First-principles data

amorphous In-Ga-O with In:Ga = 1:2, Ga atom (bonded to 5 O; 3.80 Å from the defect) at interstitial H (charge +1; as a hydroxyl; nearest metals Ga at 2.5 Å, In at 2.9 Å, In at 2.9 Å, Ga at 3.0 Å and Ga at 3.2 Å) by LAK on r²SCAN geometries (remark: such values missed their lab check; a learned potential made the glass; the structure isn't a minimum in HSE06) -> C_Q(⁷¹Ga) 11.9 MHz
amorphous Ga2O3, Ga atom (bonded to 5 O; 3.57 Å from the defect) at an O vacancy holding one H (charge +1; as H on metal; the missing O was bonded to 3 Ga; nearest metals Ga at 1.6 Å, Ga at 2.8 Å, Ga at 3.0 Å, Ga at 3.1 Å and Ga at 3.3 Å) by HSE06 on r²SCAN geometries (remark: such values missed their lab check; a learned potential made the glass) -> C_Q(⁷¹Ga) 11.1 MHz
amorphous In-Ga-Zn oxide (In:Ga:Zn = 2:3:1), Ga atom (bonded to 5 O; to 4 O without the defect; 2.74 Å from the defect) at an O vacancy with one H 6.0 Å away (charge -1; as H on metal; the missing O was bonded to 1 In and 2 Ga; the metals nearest to the vacant site are In at 2.0 Å, Zn at 2.3 Å, Ga at 2.5 Å, Ga at 3.0 Å and In at 3.1 Å) by LAK on r²SCAN geometries (remark: such values missed their lab check; a learned potential made the glass; it may ionize in a larger cell; metals trap two of the electrons, and in HSE06 such forms are almost never as stable as charge +1) -> C_Q(⁷¹Ga) 7.5 MHz
amorphous In-Ga-O with In:Ga = 1:1, Ga atom (bonded to 5 O at 1.86 to 1.99 Å), quenched sample no. 6, free of defects by HSE06 on r²SCAN geometries (remark: such values missed their lab check; a learned potential made the glass) -> C_Q(⁷¹Ga) 23.7 MHz